- reaction SiH3N(CH3)2* → N(CH3)2* + SiH3* on Si-terminated CoSi2(111) precovered with 3.6 N(CH3)2 per nm², 1.12 nm² cell: harmonic transition-state theory on rev-vdW-DF2 (remark: this method missed its lab check on clean surfaces' barriers; the barrier may be too high, as the path starts above the reactants' lowest state; the layer rearranges into a higher form than its reference, and a lower one may exist; the path may rise further; a lower path may have been missed; only an estimate, as no saddle converged; may be too fast, as any rise to the separated fragments isn't counted) log10 k_f(200 °C) in s⁻¹ -6.9, log10 k_f(300 °C) in s⁻¹ -3.8, log10 k_f(400 °C) in s⁻¹ -1.5, log10 of the reactive sticking coefficient at 300 °C, neglecting site blocking by the layer -16.5
- Langmuir–Hinshelwood step Ni(tmeda)Cl2* + Si* → Ni(tmeda)Cl* + SiCl* on Ni(111), tmeda: tetramethylethylenediamine: harmonic transition-state theory on RPBE//rev-vdW-DF2 (remark: the path may rise further; only an estimate, as no saddle converged) base-10 logarithm of the per-site forward rate constant in s⁻¹ at 200 °C and unit coverages 11.8, base-10 logarithm of the per-site forward rate constant in s⁻¹ at 300 °C and unit coverages 11.9, base-10 logarithm of the per-site forward rate constant in s⁻¹ at 400 °C and unit coverages 12.0, base-10 logarithm of the per-site reverse rate constant in s⁻¹ at 300 °C and unit coverages 0.0
- elementary step SiHCl3(ads) → SiHCl2(ads) + Cl(ads) on CO-precovered (5.7 nm⁻²) δ-Ni2Si(100) with Ni termination, indexed in the b < a < c setting, 1.05 nm² cell: harmonic transition-state theory on rev-vdW-DF2 (remark: this method missed its lab check on clean surfaces' barriers; the layer rearranges into a higher form than its reference, and a lower one may exist; it may split as it lands; the saddle has no imaginary mode on a rigid slab; the barrier may be too low, as DFT didn't follow the whole path) log10 k_f(200 °C) in s⁻¹ 7.3, log10 k_f(300 °C) in s⁻¹ 8.2, log10 k_f(400 °C) in s⁻¹ 8.8
- elementary step CH3CH2OH* → CH2CH2OH* + H* on CO-covered Mo(110) with 10.7 preadsorbed CO per nm², 1.12 nm² cell: harmonic transition-state theory on r2SCAN+rVV10//rev-vdW-DF2 (remark: the same calculation in rev-vdW-DF2 missed its lab check on clean surfaces' barriers; the barrier may be too high, as the path starts above the reactants' lowest state) log10 k_f(200 °C) in s⁻¹ 2.5, log10 k_f(300 °C) in s⁻¹ 4.2, log10 k_f(400 °C) in s⁻¹ 5.4, base-10 logarithm of the per-site reverse rate constant in s⁻¹ at 300 °C and unit coverages 4.2, log10 of the reactive sticking coefficient at 300 °C, neglecting site blocking by the layer -8.2
- CCHCH2O* + O* → CCHCHO* + OH* on Pt(111): harmonic transition-state theory on RPBE//rev-vdW-DF2 base-10 logarithm of the per-site forward rate constant in s⁻¹ at 200 °C and unit coverages 1.9, base-10 logarithm of the per-site forward rate constant in s⁻¹ at 300 °C and unit coverages 3.9, base-10 logarithm of the per-site forward rate constant in s⁻¹ at 400 °C and unit coverages 5.3, base-10 logarithm of the per-site reverse rate constant in s⁻¹ at 300 °C and unit coverages -2.3
- the reaction Ru(CH3)Cp(CO)2* → Ru(cyclo[CCHCHCHCH])(CH3)(CO)2* + H* on Ru(0001) precovered with 6.3 CH3 per nm², 1.59 nm² cell: harmonic transition-state theory on RPBE//rev-vdW-DF2 (remark: the layer rearranges into a higher form than its reference, and a lower one may exist; the search may have missed a lower arrangement of the layer; may be too fast, as any rise to the separated fragments isn't counted; the reactant is unbound in this method, so this means little) log10 k_f(200 °C) in s⁻¹ 6.4, log10 k_f(300 °C) in s⁻¹ 7.6, log10 k_f(400 °C) in s⁻¹ 8.4
- reaction Ir(Me-amd)(CO)2* → Ir(CO)2* + Me-amd* on Ir(111) precovered with 15.5 Zn per nm², 1.61 nm² cell, Me-amd: N,N'-dimethylacetamidinate: harmonic transition-state theory on RPBE//rev-vdW-DF2 (remark: DFT didn't follow the whole path; may be too fast, as any rise to the separated fragments isn't counted; the reactant is unbound in this method, so this means little) log10 k_f(200 °C) in s⁻¹ 8.4, log10 k_f(300 °C) in s⁻¹ 9.2, log10 k_f(400 °C) in s⁻¹ 9.7
- reaction Al(C2H5)2(Cp)* → Al(C2H5)(Cp)* + C2H5* on Al/Cu-terminated θ-CuAl2(101): harmonic transition-state theory on RPBE//rev-vdW-DF2 log10 k_f(200 °C) in s⁻¹ 6.2, log10 k_f(300 °C) in s⁻¹ 7.1, log10 k_f(400 °C) in s⁻¹ 7.8, base-10 logarithm of the per-site reverse rate constant in s⁻¹ at 300 °C and unit coverages 5.1, base-10 logarithm of the reactive sticking coefficient at 300 °C -11.6
- reaction Rh(CH2CHCHCH2)(Cp)* + H* → Rh(CH2CHCHCH2)* + CpH* on Rh(100): harmonic transition-state theory on r2SCAN+rVV10//rev-vdW-DF2 (remark: the same calculation in rev-vdW-DF2 missed its lab check on barriers; an adsorbate's ring lies on the surface, and has nearly left its metal; the saddle is only one stage's, and another may be higher; DFT didn't follow the whole path) base-10 logarithm of the per-site forward rate constant in s⁻¹ at 200 °C and unit coverages 0.5, base-10 logarithm of the per-site forward rate constant in s⁻¹ at 300 °C and unit coverages 2.6, base-10 logarithm of the per-site forward rate constant in s⁻¹ at 400 °C and unit coverages 4.2
- the reaction Ni(Me-amd)2* → Ni(CH3NC(CH3)NCH2)(Me-amd)* + H* on Al/Ni-terminated NiAl(110) precovered with 1.8 CH3CH(CH2)CH3 per nm², 1.64 nm² cell, Me-amd: N,N'-dimethylacetamidinate: harmonic transition-state theory on rev-vdW-DF2 (remark: this method missed its lab check on clean surfaces' barriers; may be too fast, as any rise to the separated fragments isn't counted) log10 k_f(200 °C) in s⁻¹ 4.2, log10 k_f(300 °C) in s⁻¹ 5.6, log10 k_f(400 °C) in s⁻¹ 6.7, log10 of the reactive sticking coefficient at 300 °C, neglecting site blocking by the layer 0.0
- the reaction Sc(Me-amd)3* → Sc(Me-amd)2* + Me-amd* on Al/Sc-terminated Al3Sc(111) precovered with 6.9 CH3 per nm², 2.03 nm² cell, Me-amd: N,N'-dimethylacetamidinate: harmonic transition-state theory on optB88-vdW//rev-vdW-DF2 (remark: the same calculation in rev-vdW-DF2 missed its lab check on clean surfaces' barriers; the layer rearranges into a higher form than its reference, and a lower one may exist; no saddle, and the path may rise further; may be too fast, as any rise to the separated fragments isn't counted) log10 k_f(200 °C) in s⁻¹ -6.3, log10 k_f(300 °C) in s⁻¹ -3.8, log10 k_f(400 °C) in s⁻¹ -2.1, log10 of the reactive sticking coefficient at 300 °C, neglecting site blocking by the layer -13.2
- surface step Ti(CH3)Cl* → TiCl* + CH3* on silicon/titanium-terminated C54-TiSi2(131), cell axes a < b < c: harmonic transition-state theory on RPBE//rev-vdW-DF2 (remark: the surface itself rearranges) log10 k_f(200 °C) in s⁻¹ -0.8, log10 k_f(300 °C) in s⁻¹ 1.7, log10 k_f(400 °C) in s⁻¹ 3.5, base-10 logarithm of the per-site reverse rate constant in s⁻¹ at 300 °C and unit coverages 9.4
- the reaction Al(C2H5)3* → Al(C2H5)2* + C2H5* on Al-terminated Al3Ti(110) precovered with 10.0 Cl per nm², 1.4 nm² cell: harmonic transition-state theory on r2SCAN+rVV10//rev-vdW-DF2 (remark: the same calculation in rev-vdW-DF2 missed its lab check on clean surfaces' barriers; the surface itself rearranges; the layer has a lower arrangement that the search missed; may include a further rebuilding of the surface; no saddle was found on the path; may be too fast, as any rise to the separated fragments isn't counted) log10 k_f(200 °C) in s⁻¹ 10.6, log10 k_f(300 °C) in s⁻¹ 11.4, log10 k_f(400 °C) in s⁻¹ 12.0
- the reaction Mo(N(CH3)2)3(NH2)* + H* → Mo(N(CH3)2)2(NH2)* + HN(CH3)2* on Mo/N-terminated β-Mo2N(001): harmonic transition-state theory on rev-vdW-DF2 (remark: this method missed its lab check on barriers; the saddle is only one stage's, and another may be higher; DFT didn't follow the whole path) base-10 logarithm of the per-site forward rate constant in s⁻¹ at 200 °C and unit coverages -6.3, base-10 logarithm of the per-site forward rate constant in s⁻¹ at 300 °C and unit coverages -2.9, base-10 logarithm of the per-site forward rate constant in s⁻¹ at 400 °C and unit coverages -0.5, base-10 logarithm of the per-site reverse rate constant in s⁻¹ at 300 °C and unit coverages -3.3
- the reaction Al(CH3)I2* → AlI2* + CH3* on Al/Cu-terminated η2-CuAl(001) (axes b < c < a): harmonic transition-state theory on optB88-vdW//rev-vdW-DF2 (remark: the same calculation in rev-vdW-DF2 missed its lab check on barriers) log10 k_f(200 °C) in s⁻¹ 6.1, log10 k_f(300 °C) in s⁻¹ 7.2, log10 k_f(400 °C) in s⁻¹ 8.0, base-10 logarithm of the per-site reverse rate constant in s⁻¹ at 300 °C and unit coverages 8.6, base-10 logarithm of the reactive sticking coefficient at 300 °C 0.0
- reaction Ni(CH3C(O)CHC(CH2)O)* → Ni* + CH3C(O)CHC(CH2)O* on Ni/Si-terminated NiSi(010) (axes b < a < c): harmonic transition-state theory on r2SCAN+rVV10//rev-vdW-DF2 (remark: the same calculation in rev-vdW-DF2 missed its lab check on barriers) log10 k_f(200 °C) in s⁻¹ 10.6, log10 k_f(300 °C) in s⁻¹ 11.2, log10 k_f(400 °C) in s⁻¹ 11.6, base-10 logarithm of the per-site reverse rate constant in s⁻¹ at 300 °C and unit coverages 3.4
- SiH3CH3* → CH3* + SiH3* on silicon-terminated tetragonal WSi2(112) with 18.5 preadsorbed W/nm², 1.24 nm² cell: harmonic transition-state theory on r2SCAN+rVV10//rev-vdW-DF2 (remark: the same calculation in rev-vdW-DF2 missed its lab check on clean surfaces' barriers; an adsorbed state may be short-lived; it may split as it lands; the layer is metastable; only an estimate, as no saddle converged; further bonds break past the saddle) log10 k_f(200 °C) in s⁻¹ 12.7, log10 k_f(300 °C) in s⁻¹ 12.6, log10 k_f(400 °C) in s⁻¹ 12.5
- reaction Hf(NH)Cl3* + H* → Hf(NH)Cl2* + HCl* on the Hf/N-terminated HfN(100) surface: harmonic transition-state theory on r2SCAN+rVV10//rev-vdW-DF2 (remark: the same calculation in rev-vdW-DF2 missed its lab check on barriers; freeing the products takes more than this barrier; the path's real top is probably higher; only an estimate, as no saddle converged; a reactant or product has no intact minimum) base-10 logarithm of the per-site forward rate constant in s⁻¹ at 200 °C and unit coverages -22.9, base-10 logarithm of the per-site forward rate constant in s⁻¹ at 300 °C and unit coverages -16.4, base-10 logarithm of the per-site forward rate constant in s⁻¹ at 400 °C and unit coverages -11.8
- Ta–F bond cleavage in TaF* on Si-terminated TaSi2(10-12) precovered to 3.9 Cl per nm², 1.53 nm² cell: harmonic transition-state theory on optB88-vdW//rev-vdW-DF2 (remark: the same calculation in rev-vdW-DF2 missed its lab check on clean surfaces' barriers) log10 k_f(200 °C) in s⁻¹ -1.9, log10 k_f(300 °C) in s⁻¹ 0.6, log10 k_f(400 °C) in s⁻¹ 2.4
- reaction Ni(tmeda)Cl* + AlH(CH3)2Cl* → Ni(tmeda)(CH3)Cl* + AlH(CH3)Cl* on Al-terminated Ni2Al3(10-11), tmeda: tetramethylethylenediamine: harmonic transition-state theory on optB88-vdW//rev-vdW-DF2 (remark: the same calculation in rev-vdW-DF2 missed its lab check on barriers; the barrier may be far too high, as the path may not begin at the reactant's lowest pose) base-10 logarithm of the per-site forward rate constant in s⁻¹ at 200 °C and unit coverages -6.8, base-10 logarithm of the per-site forward rate constant in s⁻¹ at 300 °C and unit coverages -3.3, base-10 logarithm of the per-site forward rate constant in s⁻¹ at 400 °C and unit coverages -0.9
- RuCl3(ads) → RuCl2(ads) + Cl(ads) on RuAl(110) with mixed Al/Ru termination: harmonic transition-state theory on r2SCAN+rVV10//rev-vdW-DF2 (remark: the same calculation in rev-vdW-DF2 missed its lab check on barriers; the slab's lower magnetic state isn't used) log10 k_f(200 °C) in s⁻¹ 10.9, log10 k_f(300 °C) in s⁻¹ 11.2, log10 k_f(400 °C) in s⁻¹ 11.4, base-10 logarithm of the per-site reverse rate constant in s⁻¹ at 300 °C and unit coverages 7.2
- reaction Zr(MeCp)2* → Zr(cyclo[C(CH2)CHCHCHCH])(MeCp)* + H* on Al-terminated D023-ZrAl3(110): harmonic transition-state theory on rev-vdW-DF2 (remark: this method missed its lab check on barriers) log10 k_f(200 °C) in s⁻¹ 0.7, log10 k_f(300 °C) in s⁻¹ 2.8, log10 k_f(400 °C) in s⁻¹ 4.3, base-10 logarithm of the per-site reverse rate constant in s⁻¹ at 300 °C and unit coverages 6.5
- AlH(CH3)2(ads) → Al(CH3)2(ads) + H(ads) on Al3Ta(110) (Al termination, Al precoverage 17.2 nm⁻²), 1.4 nm² cell: harmonic transition-state theory on r2SCAN+rVV10//rev-vdW-DF2 (remark: the same calculation in rev-vdW-DF2 missed its lab check on clean surfaces' barriers) log10 k_f(200 °C) in s⁻¹ 7.6, log10 k_f(300 °C) in s⁻¹ 8.4, log10 k_f(400 °C) in s⁻¹ 9.0, base-10 logarithm of the per-site reverse rate constant in s⁻¹ at 300 °C and unit coverages 7.6, base-10 logarithm of the reactive sticking coefficient at 300 °C 0.0
- surface step SiH3N(C(CH3)(NCH3))(CH3)* → SiH2N(C(CH3)(NCH3))(CH3)* + H* on the Sc/Si-terminated ScSi(010) surface (axes c < a < b): harmonic transition-state theory on rev-vdW-DF2 (remark: this method missed its lab check on barriers; it probably has a faster way to split) log10 k_f(200 °C) in s⁻¹ 10.5, log10 k_f(300 °C) in s⁻¹ 11.1, log10 k_f(400 °C) in s⁻¹ 11.5, base-10 logarithm of the per-site reverse rate constant in s⁻¹ at 300 °C and unit coverages 8.1, base-10 logarithm of the reactive sticking coefficient at 300 °C 0.0